According to r2SCAN+rVV10, a wurtzite-phase Al0.67Sc0.33N(0001) layer between two platinum (111) contacts held at the same potential (8 cation planes thick, ordered alloy with zigzag chains of the rarer cation, fcc Pt strained to fit the film, abrupt single-domain model, polarized from bottom to top, with one N vacancy in the layer of cation plane 3 from the bottom, one per 55 Å², neutral cell, planes counted from the interface that the polarization points away from) (remark: not checked against measurements) has a mean cation Bader charge in cation plane 1 of 2.23 e, a mean cation Bader charge in cation plane 2 of 2.14 e, a mean cation Bader charge in cation plane 3 of 2.05 e, a mean cation Bader charge in cation plane 4 of 2.23 e, a mean cation Bader charge in cation plane 5 of 2.23 e and a mean cation Bader charge in cation plane 6 of 2.23 e.